Simulation summary

formula  space group  method  result
monoclinic Sn₂YLa  Pm  HSE  density of states within about 0.4 eV of the Fermi energy 0.528 states/eV per atom; arithmetic mean of the Voigt and Reuss shear moduli 36.72 GPa; Hill-averaged Young's modulus 92.68 GPa; alloy formation enthalpy from the Cmcm parent compounds LaSn and YSn 22.82 meV atom⁻¹; Poisson's ratio (Voigt–Reuss–Hill average) 0.262; polycrystalline longitudinal sound velocity 4.187 km s⁻¹
hexagonal AgScGe  P-6m2  r²SCAN  cell volume per atom 18.7 Å³/atom